Computed values

Cs2PtC2 (P-3m1), (11-20) surface, 11.2 Å film by PBE (remark: doubtful: it includes the strain energy of another functional's geometry) -> surface energy 0.23 J/m2
Si3C2Ge (Imm2), (100) surface, 4.8 Å film by MACE-MPA-0 (machine-learned potential) -> surface energy 1.32 J/m2
IrNiGeSi (100) surface (Pmn2$_1$), 7.1 Å film by PET-OMat-S (machine-learned potential) -> surface energy 1.64 J/m2
α-cristobalite silicon(IV) oxide (001) surface (P4$_1$2$_1$2), 21.1 Å film by PBEsol -> surface energy 2.05 J/m2; vs measured: SiO2 (amorphous): mean surface energy = 0.259 J/m² (296 K, surface in air, HF solution calorimetry)
PtCoO$_2$ (11$\bar{2}$0) surface (R$\bar{3}$m), 7.0 Å film by PET-MAD-S 1.6 (machine-learned potential) -> surface energy 2.09 J/m2
NiPt (10$\bar{1}$0) surface (R$\bar{3}$m), 3.9 Å film by MEAM (force field) -> surface energy 1.79 J/m2
GaAl2Sb3 (P3m1), (11-20) surface, 6.5 Å film by PBEsol -> surface energy 0.63 J/m2
Ge$_4$Si$_3$C (11$\bar{2}$0) surface (P3m1), 3.8 Å film by PET-OMAD-S (machine-learned potential) -> surface energy 0.82 J/m2
rhombohedral elemental bismuth (10$\bar{1}$1) surface (R$\bar{3}$m), 15.1 Å film by PBE+D4 -> surface energy 0.48 J/m2; vs measured: Bi (phase not stated): mean surface energy = 0.55 J/m² (523 K)
Sr$_2$ZrTiO$_6$ (100) surface (I4/m), 11.2 Å film by rigid-ion Morse (force field) -> surface energy 1.73 J/m2
Rh2O3(II)-type aluminium oxide (010) surface, 9.6 Å film by r2SCAN (remark: doubtful: it includes the strain energy of another functional's geometry) -> surface energy 2.36 J/m2; vs measured: Al2O3 (phase not stated): mean surface energy = 0.905 J/m² (polycrystal)
Rb$_2$Pd$_3$Se$_4$ (010) surface (Fddd), 5.5 Å film by PET-OMAD-S+D3(BJ) (machine-learned potential) -> surface energy 0.99 J/m2
Lu$_2$Pd$_2$In (100) surface (P4/mbm), 7.6 Å film by r2SCAN -> surface energy 1.43 J/m2
Pb$_3$CdTe$_4$ (11$\bar{2}$0) surface (R$\bar{3}$m), 6.7 Å film by PBE (remark: doubtful: it includes the strain energy of another functional's geometry) -> surface energy 0.35 J/m2
FeCo$_5$ (001) surface (P2/m), 6.0 Å film by PBEsol -> surface energy 2.51 J/m2
gallium(III) antimonide (001) surface (Pa$\bar{3}$), 11.3 Å film by PBE -> surface energy 0.33 J/m2